compound & system & functional & remark & Bader net atomic charge of the reacting Mo at the saddle point [e] & Bader net atomic charge of the reacting Hf at the saddle point [e] & Bader net atomic charge of the reacting N at the saddle point [e] \\
\hline
bare Mo(110) & reaction Hf(NMe2)4 → Hf(NMe2)3* + NMe2* (Hf(NMe2)4 = tetrakis(dimethylamido)hafnium) at a full inhibitor layer of trimethoxy(propyl)silane (bound by Si(nPr)(OMe)3 → SiC5H13O2* + CH2O* + ½ H2; 2.0 per nm²), 1.54 nm² cell & r²SCAN+rVV10 & an unconfirmed saddle; the inhibitors move aside, over an unknown barrier & 0.29 & 2.46 & -1.14 \\